Calculated properties

[MACE-MPA-0 (machine-learned potential)] monoclinic ordered K1.5Rb0.5AgSb [Pm, No. 6] (remark: without LO-TO splitting): highest phonon wavenumber at q = 0 (without LO–TO splitting) = 187 1/cm
[PBEsol] tetragonal AuB [I4/mmm, No. 139] (remark: without LO-TO splitting): highest phonon wavenumber at q = 0 (without LO–TO splitting) = 913 1/cm
[r2SCAN] monoclinic CsRbLi2TiSe4 [P2, No. 3] (remark: without LO-TO splitting): highest phonon wavenumber at q = 0 (without LO–TO splitting) = 422 1/cm
[PET-OMAD-S (machine-learned potential)] tetragonal Zn3SnTe4 [I-42m, No. 121] (remark: without LO-TO splitting): highest phonon wavenumber at q = 0 (without LO–TO splitting) = 188 1/cm
[PBEsol] trigonal CsTlTiF6 [P312, No. 149], constrained to the CsTlZrF6 lattice (remark: without LO-TO splitting): highest phonon wavenumber at q = 0 (without LO–TO splitting) = 564 1/cm
[PBEsol] Li2ZnF4 [I4/mmm] (remark: without LO-TO splitting): highest phonon wavenumber at q = 0 (without LO–TO splitting) = 611 1/cm
[AM05] tetragonal KMg4Bi3 [P4/mmm, No. 123] (remark: without LO-TO splitting): highest phonon wavenumber at q = 0 (without LO–TO splitting) = 257 1/cm
[PBEsol] tetragonal ordered Mg0.5Zn0.5O [P-4m2, No. 115], biaxially strained by +1% in the (001) plane (remark: without LO-TO splitting): highest phonon wavenumber at q = 0 (without LO–TO splitting) = 596 1/cm
[PBEsol] LiY2AuO2Te2 [P-4m2] (remark: without LO-TO splitting): highest phonon wavenumber at q = 0 (without LO–TO splitting) = 469 1/cm
[PET-MAD-S 1.6 (machine-learned potential)] trigonal KAgHfF6 [P312, No. 149] (remark: without LO-TO splitting): highest phonon wavenumber at q = 0 (without LO–TO splitting) = 573 1/cm
[SevenNet-0 (machine-learned potential)] CaMgAl [Imma] (remark: without LO-TO splitting): highest phonon wavenumber at q = 0 (without LO–TO splitting) = 263 1/cm
[PBEsol] trigonal Y2Pt3CuAl2 [P3m1, No. 156] (remark: without LO-TO splitting): highest phonon wavenumber at q = 0 (without LO–TO splitting) = 312 1/cm